Simulation summary

Crystal, Symmetry, System, Functional, Result
Rb4HCl2Br, "P2/m, #10", uniaxial [100] strain of -0.5%, DFT-r2SCAN, frequency of the lowest Γ-point optical mode (negative values denote imaginary frequencies) 36.20 cm⁻¹
Mo3NbTi, "R3m, #160", -, DFT-r2SCAN, enthalpy of formation -0.15 eV/atom